## Sr4As2O [I4/mmm], -1.5% [110] uniaxial strain
PBEsol results
strain energy Es: 1.632 meV atom⁻¹
applied uniaxial stress (σ > 0 for tension): -1.281 GPa

## SnSi3C2Ge2 [Pmm2], +2.4% biaxial strain in the (100) plane, other dimensions held
PET-MAD-S 1.6 (machine-learned potential) results
remark: doubtful: it relaxed to a cell whose proportions differ from the given one's by over 8%
strain energy Es: 14.33 meV atom⁻¹
average in-plane stress (tensile positive): 5.600 GPa

## InGaAlSb3 [P3m1], +2.25% [1-100] uniaxial strain
PBEsol results
strain energy Es: 3.121 meV atom⁻¹
applied uniaxial stress (σ > 0 for tension): 1.503 GPa

## HgZnS2 [P3m1], +3% [11-20] uniaxial strain
SevenNet-l3i5 (machine-learned potential) results
strain energy Es: 2.996 meV atom⁻¹
applied uniaxial stress (σ > 0 for tension): 1.359 GPa

## CdHgSe2 [R3m], (0001) in-plane biaxial strain of -3%
PET-OMAD-S (machine-learned potential) results
strain energy Es: 13.02 meV atom⁻¹
average in-plane stress (tensile positive): -2.470 GPa

## Ni4GeSi3 [R3], (0001) in-plane biaxial strain of +2.4%
PET-OMat-S (machine-learned potential) results
strain energy Es: 7.226 meV atom⁻¹
average in-plane stress (tensile positive): 3.935 GPa

## In2GaPAs2 [P3m1], +1% [0001] uniaxial strain
r²SCAN results
strain energy Es: 0.909 meV atom⁻¹
applied uniaxial stress (σ > 0 for tension): 1.147 GPa

## MnFeGe4 [I422], (100) in-plane biaxial strain of -2%
SevenNet-l3i5 (machine-learned potential) results
strain energy Es: 6.428 meV atom⁻¹
average in-plane stress (tensile positive): -3.659 GPa

## FePtPd3Ni3 [P-4m2], +0.75% shear deformation between [001] and [100]
EAM (force field) results
strain energy Es: 0.180 meV atom⁻¹
shear component of the stress tensor: 0.592 GPa

## monoclinic hafnium(IV) oxide [P21/c], +2.4% (001) biaxial strain, out-of-plane dimension fixed
PET-MAD-S 1.6 (machine-learned potential) results
strain energy Es: 21.68 meV atom⁻¹
average in-plane stress (tensile positive): 11.81 GPa

## CdZn2S3 [P3m1], (0001) in-plane biaxial strain of -1.2%
PET-MAD-S 1.6 (machine-learned potential) results
strain energy Es: 2.428 meV atom⁻¹
average in-plane stress (tensile positive): -1.522 GPa

## CaCdZnO3 [P3m1], (0001) in-plane biaxial strain of -3%
PBEsol results
strain energy Es: 11.25 meV atom⁻¹
average in-plane stress (tensile positive): -3.951 GPa

## BiSbI6, isolated sheet, +1.6% equibiaxial in-plane strain
SevenNet-l3i5+D3(BJ) (machine-learned potential) results
strain energy Es: 1.749 meV atom⁻¹
mean normal membrane stress (tension positive): 0.272 N/m

## W2S3Se [P3m1], (0001) in-plane biaxial strain of -2.4%
PBE+D3(BJ) results
strain energy Es: 19.53 meV atom⁻¹
average in-plane stress (tensile positive): -7.477 GPa

## AISe [R-3m], +2.4% [1-100] uniaxial strain
PET-OMat-S (machine-learned potential) results
strain energy Es: 1.479 meV atom⁻¹
applied uniaxial stress (σ > 0 for tension): 0.716 GPa

## In5Al3N8 [P3m1], (0001) in-plane biaxial strain of -1.6%
PET-OMat-S (machine-learned potential) results
strain energy Es: 6.340 meV atom⁻¹
average in-plane stress (tensile positive): -4.688 GPa